First-principles data

r2SCAN+rVV10 predicts that ferroelectric orthorhombic (Pca2_1) Hf0.5Zr0.5O2(111) sandwiched between short-circuited Ir(111) electrodes (6 cation planes thick, ordered alloy, fcc Ir strained to fit the film, abrupt single-domain model, polarization counted from cubic fluorite, at the interface that the polarization points toward) (remark: not checked against measurements) has an areal density of O(film)–Ir(electrode) contacts of 6.6 per nm², a min. contact length (film O to electrode Ir) of 2.03 Å, an average O(film)–Ir(electrode) contact distance of 2.08 Å, an areal density of Zr(film)–Ir(electrode) contacts of 15.5 per nm², a min. contact length (film Zr to electrode Ir) of 2.88 Å and an average Zr(film)–Ir(electrode) contact distance of 3.31 Å.